First-principles data

Task: estimate the derived from displacements and Berry phases for the dielectric response (r²SCAN+U) result for spiroffite (Mn<sub>2</sub>Te<sub>3</sub>O<sub>8</sub>).
Answer: frequency of the softest polar mode 76 cm^-1

Task: estimate the derived from displacements and Berry phases for the dielectric response (r²SCAN+U) result for Zr<sub>15</sub>VO<sub>32</sub> [P1, no. 1].
Answer: frequency of the softest polar mode 171 cm^-1

Task: estimate the derived from displacements and Berry phases for the dielectric response (r²SCAN+U) result for Zn<sub>2</sub>Fe<sub>3</sub>GaO<sub>8</sub> [R-3m, no. 166].
Answer: frequency of the softest polar mode 170 cm^-1

Q: What does derived from displacements and Berry phases for the dielectric response (r²SCAN+U) give for γ-CuMoO<sub>4</sub>?
A: The frequency of the softest polar mode is 93 cm^-1.

Task: estimate the derived from displacements and Berry phases for the dielectric response (r²SCAN) result for Sr<sub>4</sub>V<sub>4</sub>O<sub>11</sub> [C2, no. 5].
Answer: frequency of the softest polar mode 79 cm^-1

Task: estimate the derived from displacements and Berry phases for the dielectric response (r²SCAN+U) result for Dy<sub>2</sub>VO<sub>5</sub> [Pnma, no. 62].
Answer: frequency of the softest polar mode 115 cm^-1